{"compound": "CsRb2At3", "space_group": "No. 164", "system": "+1% (0001) biaxial strain, out-of-plane dimension fixed", "method": "AM05", "calculated bandgap energy [eV]": 3.07}
{"compound": "YCuSnSe2S", "space_group": "No. 9", "method": "GW (G0W0 from r2SCAN)", "calculated bandgap energy [eV]": 1.82}
{"compound": "ZnAg6Al", "space_group": "No. 187", "system": "keeping the MgAg6Al lattice", "method": "HSE06", "calculated bandgap energy [eV]": 0.00}
{"compound": "ordered In0.4Al0.6P0.4Sb0.6", "space_group": "No. 160", "system": "at 2 GPa", "method": "CAM-B3LYP", "calculated bandgap energy [eV]": 3.02}
{"compound": "ZnIn3AsSe4", "space_group": "No. 1", "method": "HSE06", "calculated bandgap energy [eV]": 1.67}
{"compound": "Zr2CAs", "space_group": "No. 194", "method": "HSE06", "calculated bandgap energy [eV]": 0.00}
{"compound": "PbTi2SnO6", "space_group": "Amm2", "system": "+2.4% biaxial strain in the (001) plane", "method": "DD-PBE0", "calculated bandgap energy [eV]": 2.35}
{"compound": "MgScInSi", "space_group": "No. 47", "system": "keeping the MgScInAl lattice", "method": "HSE06", "calculated bandgap energy [eV]": 0.00}
{"compound": "CdBeZn2S4", "space_group": "No. 156", "system": "keeping the MgBeZn2S4 lattice", "method": "r2SCAN", "calculated bandgap energy [eV]": 2.50}
{"compound": "Mg2CdO3", "space_group": "No. 63", "method": "N12-SX", "calculated bandgap energy [eV]": 2.57}
{"compound": "CuZnIn", "space_group": "No. 216", "method": "PBEsol", "calculated bandgap energy [eV]": 0.00}
{"compound": "ZnHg2SeTe2", "space_group": "No. 156", "method": "LDA", "calculated bandgap energy [eV]": 0.00}